Calculations on a neutral Ge-on-Ti antisite (GeTi) in CGeTi₂ (R3̄m) (28-atom cell) with DFT (LDA) yield an electronic DOS in a window of about ±0.4 eV centered on the Fermi energy of 0.472 states/eV per atom.
With MS0, we obtain for Au incorporated on the Hf sublattice (AuHf) in HfSe₃ (P2₁/m) (1 in 8) an electronic DOS in a window of about ±0.4 eV centered on the Fermi energy of 0.199 states/eV per atom.
Calculations on a neutral Pt-on-Sc antisite (PtSc) in Al₃Pt₄Sc (R3̄m) (32-atom cell) with hybrid DFT (HSE06) yield an electronic DOS in a window of about ±0.4 eV centered on the Fermi energy of 0.243 states/eV per atom.
With OFR2, we obtain for S₅Sc₅Si (C2/m) an electronic DOS in a window of about ±0.4 eV centered on the Fermi energy of 0.224 states/eV per atom.
With BEEF-vdW, we obtain for a neutral Rh vacancy (site 3 of 3) in Rh5Sn (Cmmm) (36-atom cell) an electronic DOS in a window of about ±0.4 eV centered on the Fermi energy of 1.236 states/eV per atom.
Calculations on Si incorporated on the As sublattice (SiAs) (site 1 of 3) in AsCaPt (I4₁md) (8.33% Si) with DFT (r2SCAN) yield an electronic DOS in a window of about ±0.4 eV centered on the Fermi energy of 0.377 states/eV per atom.
Calculations on Ni₂Se₃ (R3̄c) with hybrid DFT (HSE06) yield an electronic DOS in a window of about ±0.4 eV centered on the Fermi energy of 0.431 states/eV per atom.
Calculations on Co2N (Pnnm) with DFT-PBEsol yield an electronic DOS in a window of about ±0.4 eV centered on the Fermi energy of 0.879 states/eV per atom.
Calculations on Bi incorporated on the Sn sublattice (BiSn) (4-fold site) in Ca₂Rh₄SbSn₃ (C222) (1 in 9) with DFT-PBEsol yield an electronic DOS in a window of about ±0.4 eV centered on the Fermi energy of 0.527 states/eV per atom.
Calculations on Hf incorporated on the Mo sublattice (HfMo) (site 3 of 4) in Mo₇Pt₃W₂ (Pm) (1 in 14) with DFT-PBEsol yield an electronic DOS in a window of about ±0.4 eV centered on the Fermi energy of 0.857 states/eV per atom.
With hybrid DFT (HSE06), we obtain for Sc incorporated on the Ti sublattice (ScTi) (next to 12 Nb and 2 Ti) in Nb₁₃Ti₃ (Amm2) (1 in 6) an electronic DOS in a window of about ±0.4 eV centered on the Fermi energy of 1.153 states/eV per atom.
Calculations on a neutral native Ge interstitial (Geᵢ) in AcGeMoO₆ (P312) (27-atom cell) with DFT (r2SCAN) (remark: doubtful) yield an electronic DOS in a window of about ±0.4 eV centered on the Fermi energy of 0.128 states/eV per atom, a degree of spin polarisation around EF of 28.09 %, a M_tot per cell of 2.975 μB and a largest on-site spin moment of 1.579 μB.